Computed values

We ran r²SCAN+rVV10 on Tl3YSe3 (space group P21/m) and found that its mean Bader charge (Tl) is 0.48 e, its mean Bader charge (Y) is 1.95 e and its mean Bader charge (Se) is -1.13 e.
When LaCuAsP (space group Imm2, orthorhombic) is calculated with r2SCAN, the mean Bader charge (La) is 1.63 e, the mean Bader charge (Cu) is 0.03 e, the mean Bader charge (As) is -0.76 e and the mean Bader charge (P) is -0.90 e.
When CrPaCl6 (space group C2/m, monoclinic) is calculated with r²SCAN+U+rVV10, the mean Bader charge (Cr) is 1.41 e, the mean Bader charge (Pa) is 2.49 e and the mean Bader charge (Cl) is -0.65 e.
We ran r2SCAN on Mg3Ag2Ga4Al2 (space group P-3m1, trigonal) and found that its mean Bader charge (Mg) is 1.58 e, its mean Bader charge (Ag) is -1.10 e, its mean Bader charge (Ga) is -1.18 e and its mean Bader charge (Al) is 1.10 e.